Ge3 Nb4 Ta1(101) [I4/mcm, No. 140], 9.1 Å film; r2SCAN+D3(BJ); DOS within ~0.2 eV of E_F 0.562 states/eV per atom